| Formula | Space group | System | Theory | S (300 K, doping 1e+18 cm⁻³) [uV/K] | S (300 K, doping 1e+19 cm⁻³) [uV/K] | S (300 K, doping 1e+20 cm⁻³) [uV/K] | S (300 K, doping 1e+21 cm⁻³) [uV/K] |
|---|---|---|---|---|---|---|---|
| Zn2In2S5 | No. 160 | holes in the valence band | HSE06 + SOC | 524 | 329 | 155 | 19 |
| MgAl2O4 | Cmcm | holes | HSE06 + SOC | 676 | 479 | 288 | 130 |